Simulation summary

| compound | space group | system | theory | remark | result |
|---|---|---|---|---|---|
| the reaction Al(Me-amd)(C2H5)2* → Al(Me-amd)(C2H5)* + C2H5* on Al-terminated θ-CuAl2(001) | - | Me-amd: N,N'-dimethylacetamidinate | harmonic transition-state theory on rev-vdW-DF2 | this method missed its lab check on barriers; the saddle has no imaginary mode on a rigid slab | log10 of the reaction probability per gas-surface collision at 300 °C -0.3 |
| alpha-Al2O3 | - | Y substituting for Al adjacent to Zn substituting for Al, charge +1, spin 1, about C1 symmetry, nucleus: Al with 6 O at 1.83 to 2.01 Å, 1.89 Å from the atom with the most spin | r2SCAN on HSE06 geometries | - | ²⁷Al nuclear quadrupole coupling constant (NQCC) -2.53 MHz; Voronoi spin population of the atom -0.007 electrons |
| AlN | - | C substituting for N adjacent to Mg substituting for Al, charge 0, spin 1, about Cs symmetry, nucleus: N with 4 Al at 1.89 to 1.90 Å, 2.94 Å from the atom with the most spin | r2SCAN on HSE06 geometries | the ground state is unsure | e²Qq/h (¹⁴N) 0.17 MHz; Voronoi spin population of the atom 0.043 electrons |
| CH3OH(ads) → CH3(ads) + OH(ads) on EtCp-precovered Rh(111) (1.9 (EtCp) per nm²) | - | periodic surface cell of 1.57 square nanometres | rev-vdW-DF2 | - | d(C–O) at the transition state for the bond being cleaved 1.95 Å; abs(ν_imag) at the TS, rigid slab 598 1/cm; net Bader charge of the adsorbate at the transition state -0.24 e; zero-point energy correction to the forward activation energy -0.10 eV |
| monoclinic HfO2 (P21/c) alloyed with Y and P at 6.25% and 6.25% of the metal sites, respectively | - | stress-free, Hf28Y2P2O64 SQS supercell, one configuration | r2SCAN+rVV10 | - | calculated density 9.306 g/cm^3; effective polar phonon frequency 341 1/cm |
| clean Mo(110) + 1.2 Br/nm² | - | recoil ejection of MoBr from the surface, kick along the outward normal to the group MoBr as a whole with ligands that it shared with its neighbours, which has 10 Mo-Mo and 2 Br-Mo bonds to the surface and whose Mo lies 2.09 Å below the highest atom, 0.84 nm² cell at 0 K | r2SCAN+rVV10 on r2SCAN geometries | the same calculation in r2SCAN missed its lab check on differences between elements' cohesive energies | frozen-fragment dissociation energy for loss of neutral MoBr 8.86 eV |
| LaCl3 surface with (10-10) orientation | - | reaction La(N2H4)* + 3 Cl* → La vacancy + LaCl3(N2H4)(g) at a top La atom (originally bonded to 8 Cl), in-plane supercell area: 1.96 nm2 | rev-vdW-DF2//r2SCAN+rVV10 | not checked against measurements | energy change on desorption of the etch product 4.43 eV |
| Ta substituting for one Ni atom 1.7 Å beneath the (100) surface of ferromagnetic Ni | - | - | RPBE on rescaled rev-vdW-DF2 geometries | the same calculation in rev-vdW-DF2 missed its lab check on pure metals | substitution energy ΔE_sub (Ta source: solid Ta, Ni sink: bulk ferromagnetic Ni) -1.12 eV; energy of segregation from the corresponding site 5.2 Å deep to this site (negative if favorable) -0.21 eV |
| Ru | P63/mmc | cleavage through a sheet of Cu on Ru sites in the (0001) plane, copper sheet concentration 15.79/nm², equivalent to 1 in each primitive planar cell, neutral supercell, split at an interlayer distance of 2.13 Å | RPBE on rescaled r2SCAN geometries | not checked against measurements | W_sep(with Cu) − W_sep(pure) per Cu atom for rigid cleavage -0.79 eV; rigid-block cohesive strength estimated at the separation of maximum traction in r2SCAN 21.6 GPa; relative change in peak traction compared with the pure crystal, estimated at the r2SCAN peak opening -36.8 % |
| a-In-Ga-O (cation ratio In:Ga = 1:1) | - | Ga atom (bonded to 4 O; 3.65 Å from the defect) at two interstitial H from a split H2 (charge 0; as one H on metal and a hydroxyl; the metals nearest to either H are In at 1.8 Å, Ga at 2.3 Å, In at 2.7 Å, In at 2.7 Å and In at 2.8 Å) | r²SCAN | not checked against measurements; a learned potential made the glass; with the core hole its sign may differ | initial-state Ga 1s core-level binding energy shift relative to the Ga average in the defect-free film 0.04 eV; defect-induced initial-state shift in the Ga 1s binding energy of the same atom 0.05 eV |
| tetragonal TiBaO3 | P4mm | Ir substituting for Ba | r²SCAN | the perfect host is probably unstable at 0 K | Bader charge of the Ir atom in charge state +5 2.29 e; Bader charge of the Ir atom in charge state +4 2.10 e; Bader charge of the Ir atom in charge state +3 1.87 e; Bader charge of the Ir atom in charge state +2 1.68 e; Bader charge of the Ir atom in charge state +1 1.35 e; Bader charge of the Ir atom in charge state 0 0.96 e |
| GaSb | F-43m | recoiling Sb atom, single 13.1 eV recoil event, 4 Ga nearest neighbours, 144-atom supercell at 0 K, initial velocity ~3° from [100] and 52° from the vector to one of those neighbours, aimed to miss the Ga atom 4.7 Å ahead by 2.0 Å | r2SCAN molecular dynamics | - | PKA kinetic energy at t = 76.92 fs 4.36 eV; PKA kinetic energy at t = 119.6 fs 1.18 eV; PKA kinetic energy at t = 172.1 fs 0.09 eV; PKA kinetic energy at t = 254.6 fs 0.20 eV; PKA kinetic energy at t = 382.1 fs 0.26 eV; PKA kinetic energy at t = 574.06 fs 1.99 eV |